We ran OFR2 on Ni$_4$PtFe in Cmmm and found that its density of states within about 0.2 eV of the Fermi level is 0.930 states/eV per atom, its spin polarisation near the Fermi level is -65.62 % and its largest spin moment on one atom is 3.032 μB.